Simulation summary

[r2SCAN+rVV10] bare C54-TiSi2(001), reaction [C5H4N]* + Hf(NMe2)4 → NMe2* + [C5H4N]Hf(NMe2)3* (Hf(NMe2)4 = tetrakis(dimethylamido)hafnium) at a full inhibitor layer of pyridine (bound by pyridine → C5H4N* + H*; 3.8 per nm²), 1.57 nm² cell (remark: not checked against measurements; from a constrained structure, not a true saddle; the slab has a lower form): transition-state energy (relative to the separated reactants) = 2.74 eV, activation barrier (from the adsorbed state) = 3.48 eV
[LC-ωPBE-D3(BJ)/SMD//B3LYP-D4] the aqueous cleavage of the Si-N bond of Si(NHSiH3)(NH2)2-NH2 (a cluster model of silicon nitride) by OH⁻, 3 further explicit waters, etchant at 1 mol/L, associative path (remark: this method missed its lab check): Gibbs energy of the reactant complex relative to the separated reactants (25 °C) = 29.4 kJ/mol, Gibbs energy of the first transition state relative to the separated reactants (Si-O forms, 25 °C) = 66.5 kJ/mol, Gibbs energy of the first intermediate relative to the separated reactants (adduct, 25 °C) = 39.1 kJ/mol, Gibbs energy of the second transition state relative to the separated reactants (H transfer, 25 °C) = 39.7 kJ/mol, Gibbs energy of the second intermediate relative to the separated reactants (adduct, 25 °C) = 22.6 kJ/mol, Gibbs energy of the product complex relative to the separated reactants (25 °C) = -28.4 kJ/mol
[B2GP-PLYP-D3(BJ)//ωB97X-D3(BJ)] gaseous SiHBr2, name: dibromosilyl radical: adiabatic ionization energy = 7.59 eV
[r2SCAN] low-density a-InGaZnO4 (ρ = 5.24 g/cm³), Zn atom (bonded to 4 O and 1 H; to 5 O without the defect; 2.17 Å from the defect) at an O vacancy holding one H (charge +1; as H on metal; the missing O was bonded to 2 In and 2 Zn; nearest metals In at 2.2 Å, Zn at 2.3 Å, Zn at 3.2 Å, In at 3.3 Å and Ga at 3.5 Å) (remark: such values missed their lab check; a learned potential made the glass; includes a lasting rearrangement of the glass): quadrupole coupling C_Q of ⁶⁷Zn = -38.2 MHz, field-gradient asymmetry η = 0.57
[TASK] interstitial H near the interface of amorphous HfO2 on amorphous InGa3Zn2O8, 1.4 Å into the amorphous InGa3Zn2O8 from interface 1, bonded to 1 O at charge +1, bonded to 1 In + 1 Zn at charge -1 (remark: one site in one model; one charge is only metastable; the same calculation in HSE06 missed its lab check): transition level above valence band of amorphous InGa3Zn2O8 (+1/0) = 5.30 eV
[HSE06] an O vacancy near the interface of SiO2 on GaN(1-100), 1.4 Å into the amorphous SiO2 from interface 2, at a site bonded to 2 Si (remark: one site in one model; shallow levels aren't counted): stable charge with the Fermi level at the VBM of GaN = 2 e, stable charge with the Fermi level at the CBM of GaN = 0.00 e
[r2SCAN on r2SCAN+rVV10 geometries] free-standing (110) slab of polar orthorhombic (Pca21) Hf0.5Zr0.5O2 with 8 cation layers, polar axis along c, alternating Hf and Zr planes, 1 NH3 adsorbed per 37 Å² surface cell on each side (remark: not checked against measurements; sensitive to the arrangement of H): magnitude of the difference between its faces' vacuum levels = 0.00 eV
[r2SCAN + dilute-defect thermodynamics] Ni5Al3 in Cmmm, interstitial Ni, Ni-Ni dumbbell on Ni's site, oriented about ⟨010⟩, with the a axis shorter than b (remark: not checked against measurements): effective (Arrhenius) formation energy at 300 °C (stoichiometric crystal) = 3.80 eV, effective (Arrhenius) formation energy at 300 °C (0.2 at.% excess Al) = 3.96 eV, effective (Arrhenius) formation energy at 300 °C (0.2 at.% excess Ni) = 3.63 eV
[r2SCAN ΔSCF on r2SCAN+rVV10 geometries] α-cristobalite SiO2(101) surface with 4.9 Si-CH3 groups per nm², F atom (bonded to Si of the surface) of reacted NF3 (split into CH3F2N (with CH3 from the slab, with no bond to the surface) and F (on Si)), areal coverage of 0.61 per square nanometer (remark: not checked against measurements; other products may be lower): core-level F 1s binding-energy shift (relative to F bonded to N in gaseous NF3) = -3.20 eV, initial-state part of the F 1s shift (relative to F bonded to N in gaseous NF3) = -2.56 eV, final-state (screening) part of the F 1s shift (relative to F bonded to N in gaseous NF3) = -0.64 eV
[PBE0-D3(BJ)] gas-phase reaction WF4 → WF3 + F: reaction enthalpy at 298 K = 491.3 kJ/mol, reaction entropy at 298 K and 1 bar = 146 J/(mol K)
[RPBE] bcc V (remark: not checked against measurements): Fermi surface area summed over both spins = 85.2 Å⁻², mean Fermi velocity = 4.51 ×10⁵ m/s, density of states at the Fermi level = 1.84 states/(eV atom)
[PBEsol] A-La2O3, H hopping between interstitial positions, path: the lowest for long-range travel within one plane, charge +1 (remark: not checked against measurements): migration barrier = 0.35 eV
[rev-vdW-DF2] CCCC* dissociation into CCC* and C* on Ir(211): C-C distance in the transition state (breaking bond) = 2.14 Å, magnitude of the transition state's imaginary frequency (rigid slab) = 356 cm-1, net Bader charge on the adsorbate in the transition state = -1.17 e, zero-point correction to the forward barrier = -0.03 eV
[RPBE//rev-vdW-DF2] OH* on Al-terminated Al3Ta(110) (remark: the same calculation in rev-vdW-DF2 missed its lab check): formation energy (against H2O(g) and H2(g)) = -1.13 eV
[r2SCAN+rVV10] amorphous Al2O3 with 7.2 OH groups/nm², surface Al atom (bonded to 4 O, and to Br of the adsorbate; 1.4 Å below the adsorbate-free surface's top heavy atom) beside reacted SiBr4 (split into Br3HOSi (with OH from the slab, with no bond to the surface) and Br (on Al)), areal coverage of 0.90 per square nanometer (remark: one small patch, and a learned potential made the glass; the surface is metastable, as it has a lower form; other products may be lower): shortest bond length Al-O = 1.77 Å, longest bond length Al-O = 2.19 Å, bond length Al-Br (to the adsorbate) = 2.30 Å
[r2SCAN] Cu in Fm-3m, vacancy of Cu (remark: the same calculation in PBEsol missed its lab check): relaxation volume = -3.9 Å³, slope of the formation energy with tensile biaxial strain in the (111) plane = 50 meV/%, slope of the formation energy with tensile strain under uniaxial stress along [100] = 7 meV/%
[r2SCAN+rVV10 with HSE06 band edges] α-GeSe in Pnma, Al on Ge's site, with the pure elements as reservoirs (remark: not checked against measurements): formation energy with Fermi level in mid gap = -0.25 eV, most stable charge with Fermi level in mid gap = 0.00 e
[rev-vdW-DF2] flake-C13 adsorbed on Rh(211), flake-C13: three fused rings of six bare carbon atoms, around one that they share: net Bader charge on the adsorbate = -1.74 e, work function change on adsorption (one adsorbate per 1.78 nm²) = 0.14 eV, highest harmonic wavenumber of the adsorbate = 1332 cm-1
[HSE06] one added water molecule (whole or as two hydroxyls) in amorphous In-Zn oxide (In:Zn = 1:5), at a site beside a void where it rests at charge 0 as two hydroxyls, with O bonded to Zn at 1.97 Å, Zn at 2.07 Å, Zn at 2.10 Å, and O bonded to Zn at 1.94 Å, Zn at 2.01 Å, In at 2.21 Å, Fermi level at the conduction band minimum, against water vapour (remark: a learned potential made the glass; not checked against measurements, and a related check on crystals missed; without dispersion; one site in one model): formation energy (charge 0) = -1.16 eV
[ωB97M-V//ωB97X-D3(BJ)] loss of SH⁺ from gaseous LaCl2(SH)⁺ to leave neutral LaCl2 (remark: not checked against measurements): dissociation energy at 0 K = 5.49 eV
[LDA on PBEsol geometries] a-Mo80Al20, melt-and-quench method (remark: one sample is partly crystalline; not fully relaxed; a learned potential made the glass): density of states at the Fermi level = 0.75 states/(eV atom)
[PBEsol ΔSCF on r2SCAN+rVV10 geometries] bare Si(100), with buckled dimers (p(2×2)), surface Si atom (bonded to 3 Si, and to Br of the adsorbate; 0.3 Å below the adsorbate-free surface's top heavy atom) beside reacted HBr (split into Br (on Si) and H (on Si)), coverage 0.85 per nm² (remark: its lab check passed, but had no case like this; other products may be lower): core-level Si 2p3/2 binding energy (from the vacuum level of the adsorbate-free surface, calibrated to one measured line) = 105.01 eV, core-level Si 2p3/2 binding-energy shift (relative to the substrate's own line) = 0.67 eV
[r2SCAN+rVV10] one Ru atom on free-standing pristine monolayer 1H-MoS2, at 4% biaxial tension, adsorption geometry, 81-atom sheet under periodic boundary conditions: highest filled level relative to the vacuum (on the atom's side) = -5.29 eV, lowest empty level relative to the vacuum (on the atom's side) = -4.73 eV
[r2SCAN] bcc Mo Σ19 (116)[1-10] symmetric tilt grain boundary containing Ta, one Mo atom replaced by solute per 0.61 nm² of GB, 1.1 Å from the boundary plane (remark: this method missed its lab check): segregation energy from a substitutional site in bulk Mo (negative if bound) = 0.06 eV
[transition-state theory on r2SCAN+rVV10] Si36O75H6 model of amorphous SiO2 with a 1:6 OH-to-Si ratio, one HCl molecule, at the bottleneck of one simulation cell, within a ring of 10 Si and 10 O, centered 2.24 Å from the nearest atom of the unperturbed glass, shortest contact H···O 2.12 Å (remark: not checked against measurements; the glass is a bond-switching model; may hold only below about 10^5 Pa; uncertain by an order of magnitude or more; a real film may be far more permeable): log10 of the permeability in mol/(m s Pa) (that cell's, dilute gas, 25 °C) = -23.7
[ωB97M-V/SMD//B3LYP-D4] the second transition state in the aqueous cleavage of the Si-O bond of Si(OH)2F-OSiH3 (a cluster model of SiO2) by HF, 3 further explicit waters, etchant at 1 mol/L, associative path; at this point: H transfer: Si-O Wiberg bond order (bond to the leaving group) = 0.45, intrinsic atomic orbital charge on the central Si = 1.97 e, intrinsic atomic orbital charge on the leaving O = -0.91 e
[optB88-vdW//rev-vdW-DF2] CH2CCHC/IrAl(110) with mixed Al/Ir termination (remark: the same calculation in rev-vdW-DF2 missed its lab check): formation energy (against CH4(g) and H2(g)) = 5.15 eV
[r2SCAN] Si_2O≡Si dangling bond near the Si(001)/HfO2 interface, 0.4 Å into the Si from interface 1, the upper (001) face of Si against HfO2, total charge 0, reaction: Si• + HF → Si-F + H (remark: one path at one site in one model; the released atom ends up bonded, not free; an end point may not be fully relaxed; more than one step, with one saddle converged; the reactants have a lower arrangement; not checked against measurements): forward barrier = 0.24 eV
[PBE0-D3(BJ)] gas-phase reaction Ag(iPr-amd) + H2O → Ag(OH) + HiPr-amd, iPr-amd: N,N'-diisopropylacetamidinato (remark: not checked against measurements): reaction enthalpy at 298 K = 55.5 kJ/mol, reaction entropy at 298 K and 1 bar = 25 J/(mol K)
[LAK on r2SCAN geometries] amorphous In-Ga-Zn oxide (In:Ga:Zn = 1:2:1), In atom (with a share of the trapped electrons; neighbours O at 2.07, 2.15 and 2.27 Å; nearest metal Ga at 2.70 Å; 2.58 Å from the defect) at interstitial H (charge -1; as a hydroxyl; nearest metals In at 2.6 Å, Ga at 2.6 Å, In at 2.6 Å, Ga at 2.9 Å and Ga at 3.3 Å) (remark: such values missed their lab check, which had only other elements; a learned potential made the glass; metals trap two of the electrons, and in HSE06 such forms are almost never as stable as charge +1; includes a lasting rearrangement of the glass): quadrupole coupling C_Q of ¹¹⁵In = -460 MHz, field-gradient asymmetry η = 0.47
[HSE06-D3(BJ)//r2SCAN+rVV10 with a CCSD(T) cluster correction] H-passivated Si(001)-2×1, reaction GeCl2(g) + H* → GeHCl2* (insertion in a surface bond) at a surface Ge atom next to Ge, cell area 2.36 nm² (remark: not checked against measurements): activation barrier (from the adsorbed state) = 1.22 eV, transition-state energy (relative to the separated reactants) = 0.62 eV, reverse barrier = 1.81 eV, overall barrier (largest rise from any state to a later one) = 1.22 eV
[transition-state theory on CCSD(T)//PBE0-D3(BJ)] gas-phase reaction TeH(hmds) → Te + SiMe3(NHSiMe3), hmds: bis(trimethylsilyl)amido (remark: not checked against measurements; the products need a change of spin): log10 of the high-pressure rate constant in s⁻¹ (200 °C) = -2.1, log10 of the high-pressure rate constant in s⁻¹ (300 °C) = 0.6, log10 of the high-pressure rate constant in s⁻¹ (400 °C) = 2.4